DFT results

- Ga dangling bond with two Sb and one O back-bond near the Al2O3/Ga-terminated GaSb(001) interface, 0.2 Å into the GaSb from interface 1, the upper cation-terminated (001) face of GaSb against Al2O3, total charge 0, reaction: Ga• + H2O → Ga-OH + H: r²SCAN + harmonic transition-state theory (remark: one path at one site in one model; more than one step, with one saddle converged; the released atom ends up bonded, not free; the products have a lower arrangement; only H's modes are counted, with one too many at the saddle; no tunnelling; not checked against measurements) k_r,H/k_r,D at 125 °C 1.2, k_r,H/k_r,D at 400 °C 1.1
- near-interface O vacancy in SiO2/Ge(001), 0.5 Å into the amorphous SiO2 from interface 1, total charge +1, reaction: Si-H-Ge → Si-Ge + H on a nearby anion: r²SCAN + harmonic transition-state theory (remark: one path at one site in one model; the products have a lower arrangement; only H's modes are counted; no tunnelling; not checked against measurements) k_r,H/k_r,D at 125 °C 4.5, k_r,H/k_r,D at 400 °C 2.6